First-principles data

Within optB88-vdW//rev-vdW-DF2, the reaction Al(acac)(CH3)2* → Al(CH3)2* + acac* on Mo(321) (acac: acetylacetonate) (remark: the same calculation in rev-vdW-DF2 missed its lab check; the top lies below the separated reactants or products) is found to have an activation barrier from the adsorbed reactant of 0.07 eV and an energy of the transition state relative to the gas-phase reactant of -3.39 eV.
the splitting of surface-bound CH₃OH into surface-bound CH₂OH and H on the ruthenium (0001) surface already carrying 1.3 cyclopentadienyl ligands per square nanometer (slab cell with a surface area of 1.59 nm²) was studied in r2SCAN+rVV10//rev-vdW-DF2 (remark: the same calculation in rev-vdW-DF2 missed its lab check on clean surfaces' barriers), where its activation barrier from the adsorbed reactant equals 0.68 eV and its reverse activation barrier from the separately adsorbed products equals 1.03 eV.
Within r2SCAN+rVV10//rev-vdW-DF2, the reaction CH3C(CH3)CH3* → CH3C(CH2)CH3* + H* on Hf/N-terminated HfN(100) (remark: the same calculation in rev-vdW-DF2 missed its lab check) is found to have an activation barrier from the adsorbed reactant of 1.48 eV.
Within RPBE//rev-vdW-DF2, the reaction CH3C(C)OH* → CH2C(C)OH* + H* on Ir(100) is found to have an activation barrier from the adsorbed reactant of 1.16 eV.
Within optB88-vdW//rev-vdW-DF2, N₂H₄* dissociation to NH₂NH* and H* on Rh(111) with 1.9 preadsorbed methylcyclopentadienyl groups per nm² (slab cell with a surface area of 1.57 nm²) (remark: the same calculation in rev-vdW-DF2 missed its lab check on clean surfaces' barriers) is found to have an activation barrier from the adsorbed reactant of 0.78 eV and a reverse activation barrier from the separately adsorbed products of 1.09 eV.
the dissociation of Ti(CH₃)Cl₃* into Ti(CH₂)Cl₃* and H* on the Si-terminated C54 TiSi₂(111) surface precovered with 17.6 Ti atoms/nm² (slab cell with a surface area of 1.36 nm²) was studied in r2SCAN+rVV10//rev-vdW-DF2 (remark: the same calculation in rev-vdW-DF2 missed its lab check on clean surfaces' barriers; the program warned about an electronic state; it may split as it lands), where its activation barrier from the adsorbed reactant equals 0.39 eV.
the reaction Al(N(CH3)2)3* → Al(N(CH3)2)2* + N(CH3)2* on Al/Ni-terminated NiAl(110) precovered with 1.2 iPr-amd per nm² (1.64 nm² cell, iPr-amd: N,N'-diisopropylacetamidinate) was studied in optB88-vdW//rev-vdW-DF2 (remark: the same calculation in rev-vdW-DF2 missed its lab check on clean surfaces' barriers), where its activation barrier from the adsorbed reactant equals 0.83 eV and its energy of the transition state less that on the clean surface, both relative to the gas equals 0.92 eV.
Within r2SCAN+rVV10//rev-vdW-DF2, the reaction Si₂H₆* → SiH₃SiH₂* + H* on Si-terminated tetragonal MoSi₂(112) precovered with 4.0 PF₃ per nm² (slab cell with a surface area of 1.24 nm²) (remark: the same calculation in rev-vdW-DF2 missed its lab check on clean surfaces' barriers; the surface itself rearranges; the layer rearranges into a lower form than its reference; an adsorbed state may be short-lived; the layer has a lower arrangement that the search missed; counts from the reactant's rearranged layer; the top may be too high, as its layer is in a higher form than the reactant's; the search may have missed a lower arrangement of the layer) is found to have an activation barrier from the adsorbed reactant of 0.45 eV.
Within r2SCAN+rVV10//rev-vdW-DF2, Al(CH₃)₂ClF(ads) → Al(CH₃)ClF(ads) + CH₃(ads) on mixed-terminated (Al/Ru) RuAl(110) (remark: the same calculation in rev-vdW-DF2 missed its lab check; an adsorbate has partly split; the barrier may be too low, as DFT didn't follow the whole path; the slab's lower magnetic state isn't used) is found to have an activation barrier from the adsorbed reactant of 0.23 eV.
the reaction Cu(hfac)(cod)* → Cu(cod)* + hfac* on Al-terminated θ-CuAl2(001) precovered with 13.7 H per nm² (1.83 nm² cell, cod: 1,5-cyclooctadiene, hfac: hexafluoroacetylacetonate) was studied in r2SCAN+rVV10//rev-vdW-DF2 (remark: the same calculation in rev-vdW-DF2 missed its lab check on clean surfaces' barriers; the surface itself rearranges; the layer rearranges into a higher form than its reference, and a lower one may exist; an adsorbed state may be short-lived; it may split as it lands; the barrier may be too high, as the path starts above the reactants' lowest state; the saddle has no imaginary mode on a rigid slab; may include a further rebuilding of the surface), where its activation barrier from the adsorbed reactant equals 0.76 eV.
Within rev-vdW-DF2, the reaction Co(tmeda)Cl2* → Co(tmeda)Cl* + Cl* on Si-terminated CoSi2(111) precovered with 8.1 Cl per nm² (1.49 nm² cell, tmeda: tetramethylethylenediamine) (remark: this method missed its lab check on clean surfaces' barriers; the surface itself rearranges; the barrier may be far too high, as the path may not begin at the reactant's lowest pose; only an estimate, as no saddle converged) is found to have an activation barrier from the adsorbed reactant of 1.95 eV.
Within r2SCAN+rVV10//rev-vdW-DF2, the formation of AlCl₂* and CH₃CH(CH₂)CH₃* from Al(CH₃CH(CH₂)CH₃)Cl₂* on the Ni₂Al₃(10-11) surface terminated by aluminum (remark: the same calculation in rev-vdW-DF2 missed its lab check) is found to have an activation barrier from the adsorbed reactant of 1.00 eV and an energy of the transition state relative to the gas-phase reactant of -1.60 eV.
CH₃CH(CH₃)NCHCH₃* → CH₃CH(CH₃)NCCH₃* + H* on Al/Cu-terminated η2-CuAl(001) (axes b < c < a) was studied in rev-vdW-DF2 (remark: this method missed its lab check), where its activation barrier from the adsorbed reactant equals 0.44 eV and its energy of the transition state relative to the gas-phase reactant equals -1.31 eV.
Within RPBE//rev-vdW-DF2, the reaction Al(C2H5)2Cl* → Al(C2H5)2* + Cl* on Al-terminated D023-ZrAl3(110) (remark: a reactant or product has no intact minimum) is found to have an activation barrier from the adsorbed reactant of 0.08 eV and an energy of the transition state relative to the gas-phase reactant of -0.42 eV.
CH₃CHCHN(CH₃)CH₃* → N(CH₃)₂* + CH₃CHCH* on the Ni/Si-terminated NiSi(010) surface (b < a < c) was studied in optB88-vdW//rev-vdW-DF2 (remark: the same calculation in rev-vdW-DF2 missed its lab check), where its activation barrier from the adsorbed reactant equals 0.72 eV and its energy of the transition state relative to the gas-phase reactant equals -1.25 eV.